Computed values

compound	space group	case	theory	remark	weakest principal component of the ¹H hyperfine interaction [MHz]	middle principal ¹H HFC value by magnitude [MHz]	largest-magnitude principal value of the ¹H hyperfine tensor [MHz]
hafnium silicate (HfSiO₄)	I4₁/amd	fluorine–hydrogen defect pair (F(O)–Hᵢ), charge +1, spin 1/2, about C1 symmetry, nucleus: H with 2 O at 1.82 to 2.06 Å, 1 Si at 1.98 Å and 1 F at 2.01 Å, part of the defect and with the most spin	hybrid DFT (HSE06)	this charge is never the stable one	1215	1222	1234
anatase TiO2	I41/amd	Y on Ti's site next to interstitial H, charge +1, spin 1/2, about Cs symmetry, nucleus: H with 1 O at 0.97 Å, part of the defect, 4.98 Å from the atom with the most spin	hybrid DFT (HSE06)	a lower, rearranged state exists	-0.52	-0.63	1.12
ferroelectric orthorhombic hafnium oxide	-	lanthanum–hydrogen defect pair (La(Hf)–Hᵢ), charge +1, spin 1/2, about C1 symmetry, nucleus: H with 1 O at 0.97 Å, 2 Hf at 2.40 to 2.43 Å and 1 La at 2.87 Å, part of the defect, 3.94 Å from the atom with the most spin	hybrid DFT (HSE06)	a lower, rearranged state exists; the electron may be partly the host's own	-0.86	-1.35	1.53